Computed values

crystal; case; theory; remark; nuclear quadrupole coupling constant C_Q of ¹⁷O [MHz]
InGaZnO4 in a low-density amorphous state at 4.75 g/cm³; "O atom (bonded to 1 In, 1 Ga and 1 Zn; 3.47 Å from the defect) at an O vacancy (charge 0; the missing O was bonded to 1 In, 1 Ga and 1 Zn; nearest metals Ga at 1.5 Å, In at 1.9 Å, Zn at 2.2 Å, Ga at 3.3 Å and Ga at 3.4 Å)"; LAK on r2SCAN geometries; "such values missed their lab check; a learned potential made the glass"; 3.57